Calculations on magnesium tungstate (MgWO4) [I4_1/amd] with PBEsol yield a density ρ of 5.937 g/cm3, an average nearest-neighbor distance ⟨d_NN⟩ of 1.828 Å, an a-axis length of 6.736 Å, a c of 6.710 Å and an average distance from the W site to its 4 nearest neighbors of 1.788 Å. Measurements on MgWO4 (P2/c) find a density of 6.89 g/cm³.
Calculations on V4BeCdO8 [F-43m] with LDA yield a density ρ of 5.715 g/cm3, an average nearest-neighbor distance ⟨d_NN⟩ of 1.869 Å, an a-axis length of 8.076 Å and an average distance from the Be site to its 4 nearest neighbors of 1.664 Å.
With r2SCAN, we obtain for IrLaGe [I4_1md] a density ρ of 9.841 g/cm3, an average nearest-neighbor distance ⟨d_NN⟩ of 2.670 Å, an a-axis length of 4.378 Å, a c of 14.22 Å and an average distance from the Ir site to its 3 nearest neighbors of 2.452 Å.
Calculations on BaHfO2S [P4/mmm] with r2SCAN yield a density ρ of 7.029 g/cm3, an average nearest-neighbor distance ⟨d_NN⟩ of 2.366 Å, an a-axis length of 4.216 Å, a c of 5.050 Å and an average distance from the Ba site to its 12 nearest neighbors of 3.186 Å.
Calculations on Cs2NaBiBr6 [Fm-3m] with PBEsol yield a density ρ of 4.413 g/cm3, an average nearest-neighbor distance ⟨d_NN⟩ of 3.070 Å, an a-axis length of 11.37 Å and an average distance from the Na site to its 6 nearest neighbors of 2.857 Å.
Calculations on Ga2PAs [P3m1] with LDA yield a density ρ of 4.894 g/cm3, an average nearest-neighbor distance ⟨d_NN⟩ of 2.363 Å, an a-axis length of 3.876 Å, a c of 6.397 Å and an average distance from the Ga site to its 4 nearest neighbors of 2.383 Å.
With PBE, we obtain for S2MoO9 [P4/mmm] a density ρ of 3.588 g/cm3, an average nearest-neighbor distance ⟨d_NN⟩ of 1.754 Å, an a-axis length of 3.673 Å, a c of 10.43 Å and an average distance from the S site to its 6 nearest neighbors of 1.785 Å.
With PBEsol, we obtain for WNbCo6 [P-6m2] a density ρ of 11.59 g/cm3, an average nearest-neighbor distance ⟨d_NN⟩ of 2.452 Å, an a-axis length of 5.066 Å, a c of 4.062 Å and an average distance from the W site to its 12 nearest neighbors of 2.533 Å.